{"formula": "NaYAt4", "sg": "P2/m", "xc": "r²SCAN+rVV10", "hole DOS effective mass [mₑ]": 2.9, "effective valence band density of states (300 K) [cm^-3]": 1.2e+20, "E(VB) − E(VB−1) [eV]": 0.01}